Simulation summary

At the HSE12 level, neutral interstitial S in TaW3S7Te (space group P3m1) (simulation box of 36 atoms) (remark: doubtful: the cells may differ in a second way, such as a distortion that only some of them made, so their differences needn't come from the stated change) shows an average DOS within approximately ±0.4 eV of the Fermi level of 0.163 states/eV per atom.

At the DFT-PBEsol level, Ti at the Nb position (6-fold site) in Nb3Si2 (space group P4/mbm) (1/18 substitution) shows an average DOS within approximately ±0.4 eV of the Fermi level of 0.584 states/eV per atom.

At the DFT-PBEsol level, Zn at the Cu position in PtPd6Cu (space group P4/mmm) (1/4 substitution) shows an average DOS within approximately ±0.4 eV of the Fermi level of 1.396 states/eV per atom.

According to DFT (LDA), Mg substituting for Co in PtCoO2 (space group R-3m) (1 in 7) has an average DOS within approximately ±0.4 eV of the Fermi level of 0.579 states/eV per atom.

At the DFT-r2SCAN level, Cr3C2 (space group Cmcm) shows an average DOS within approximately ±0.4 eV of the Fermi level of 0.739 states/eV per atom.

At the r2SCAN+SOC level, V substituting for Nb (site 1 of 2) in monoclinic Nb6C5 (space group C2/m) (1 in 18) shows an average DOS within approximately ±0.4 eV of the Fermi level of 0.354 states/eV per atom.

At the DFT-r2SCAN level, MgAgCu2 (space group I-4m2) shows an average DOS within approximately ±0.4 eV of the Fermi level of 0.282 states/eV per atom.

At the DFT-r2SCAN level, Sb at the Pb position (6-fold site) in rhodplumsite (Rh3Pb2S2) (1/8 substitution) (remark: doubtful: the average over energy may be far from the value at the Fermi level itself, and can even change the other way) shows an average DOS within approximately ±0.4 eV of the Fermi level of 0.523 states/eV per atom.

At the SCAN+rVV10 level, Hf at the Sc position in ScMn2Ga4 (space group I4/mmm) (1/4 substitution) shows an average DOS within approximately ±0.4 eV of the Fermi level of 0.500 states/eV per atom, a spin polarization near EF of -13.12 %, a total magnetic moment per cell of 19.6 μ_B and a largest on-site spin moment of 2.844 μ_B.

At the DFT-HSE06 level, Y6RhIn2 (space group P-62m) shows an average DOS within approximately ±0.4 eV of the Fermi level of 1.016 states/eV per atom.

At the DFT (LDA) level, anti-CdI2-type Ti2O (space group P-3m1) shows an average DOS within approximately ±0.4 eV of the Fermi level of 0.436 states/eV per atom.

At the DFT (LDA) level, Na at the Ir position in IrSn2 (space group Fm-3m) (1/8 substitution) shows an average DOS within approximately ±0.4 eV of the Fermi level of 0.401 states/eV per atom.